Task: estimate the LDA result for tetragonal Ni2MgO4 (I41/a) (AFM, alternating (110) planes).
Answer: magnetic moment 0.00 μB/atom